Calculated properties

At the transition-state theory on optB88-vdW//r²SCAN+rVV10 level, pentakis(dimethylamido)tantalum adsorbed on a full inhibitor layer of bis(dimethylamino)dimethylsilane (bound by SiMe2(NMe2)2 + H* → SiC4H12N* + C2H7N; 0.7 per nm²) on SiOCH model surface of methylated a-SiO2 (2.8 Si-CH3/nm², 1.4 OH/nm²) (cell footprint 1.45 nm², gas pressure set to 10 Pa) (remark: not checked against measurements; one patch of a glass that a learned potential made; the slab may have a lower form; with estimated vibrations) shows a log10 of the equilibrium fractional coverage by the intact molecule at 250 °C, ignoring reactions of -6.7.